First-principles data

cubic Pu4BiP3 (space group Pm-3m) by DFT-HSE06 => magnetic moment 2.49 μB per atom
hexagonal Co4PdPt3 (space group P-6m2), on the lattice of Co4Ni3Pd by DFT (LDA) => magnetic moment 1.01 μB per atom
VNi (space group Pm-3m) by DFT (LDA) => magnetic moment 0.00 μB per atom
Sc2CrAuC (space group Cmmm), spins up-up-down by DFT-PBEsol (remark: doubtful) => magnetic moment 0.10 μB per atom
cubic Ta3NbFe4Co4Ga4 (space group P-43m) by DFT-r2SCAN => magnetic moment 0.25 μB per atom
MnHgF2 (space group C2/m), +3% biaxial strain in the (001) plane by DFT-HSE06 => magnetic moment 0.00 μB per atom
cubic Cu2FeAl (space group Fm-3m) by DFT-PBEsol (remark: not the ground state) => magnetic moment 0.66 μB per atom
hexagonal Co2Ga2S5 (space group P63/mmc), on the lattice of Fe2Ga2S5 by DFT-HSE06 => magnetic moment 0.22 μB per atom